Simulation summary

TaSe2 (tantalum diselenide) [R-3m, #166], +1% biaxial strain in the (0001) plane by rVV10 -> lowest optical phonon at the zone centre (negative if imaginary) 133.8 cm⁻¹
Li2H4O2BrI [Pmm2], +1% uniaxial strain along [001] by r²SCAN -> lowest optical phonon at the zone centre (negative if imaginary) 37.38 cm⁻¹, mean electronic relative permittivity 2.976, long-wavelength refractive index (mean over directions) 1.725
HfSeTe [P3m1, #156], +1.2% uniaxial strain along [11-20] by rVV10 -> lowest optical phonon at the zone centre (negative if imaginary) 17.09 cm⁻¹
LaCuO [P4/nmm, #129], on the lattice of LaAuO by SevenNet-0 (machine-learned potential) -> lowest optical phonon at the zone centre (negative if imaginary) -84.57 cm⁻¹
W4Nb7Mo [I4/mmm, #139] by r²SCAN -> lowest optical phonon at the zone centre (negative if imaginary) 65.68 cm⁻¹
LaPdInGa2 [I-4m2, #119], on the lattice of LaPdHgGa2 by r²SCAN -> lowest optical phonon at the zone centre (negative if imaginary) 33.84 cm⁻¹
InAl3P3As [P3m1, #156] by LDA -> lowest optical phonon at the zone centre (negative if imaginary) 54.88 cm⁻¹
Tl2CdZnF6 [P4/mmm, #123], at 2 GPa by r²SCAN -> lowest optical phonon at the zone centre (negative if imaginary) 34.81 cm⁻¹, mean electronic relative permittivity 3.183, long-wavelength refractive index (mean over directions) 1.784, birefringence (extraordinary less ordinary index) 0.004
TiWSi4 [F222, #22] by GGA-PBEsol -> lowest optical phonon at the zone centre (negative if imaginary) 183.1 cm⁻¹, electron-phonon coupling constant λ 0.275, electrons' mean free path at 300 K 9.336 nm
Pd7Li [Fm-3m, #225], on the lattice of Pd7Ni by HSE -> lowest optical phonon at the zone centre (negative if imaginary) 94.66 cm⁻¹
MoPt2-type VPt2 [Immm, #71] by MEAM (force field) -> lowest optical phonon at the zone centre (negative if imaginary) 109.8 cm⁻¹
Al2Te2BrI [Cm, #8] by LDA -> lowest optical phonon at the zone centre (negative if imaginary) 30.05 cm⁻¹
Pd2Au [I4/mmm, #139] by HSE12 -> lowest optical phonon at the zone centre (negative if imaginary) 91.75 cm⁻¹
La2AlGa [Amm2, #38] by r²SCAN -> lowest optical phonon at the zone centre (negative if imaginary) 70.90 cm⁻¹
ZnO (zinc(II) oxide) [P3m1, #156] by rigid-ion Morse (force field) -> lowest optical phonon at the zone centre (negative if imaginary) 52.31 cm⁻¹
WTiV2C4 [Pmm2, #25] by GGA-PBEsol -> lowest optical phonon at the zone centre (negative if imaginary) 61.58 cm⁻¹